{"formula": "MnRuSe2", "sg": "P-4m2", "xc": "rVV10", "bulk modulus [GPa]": 40}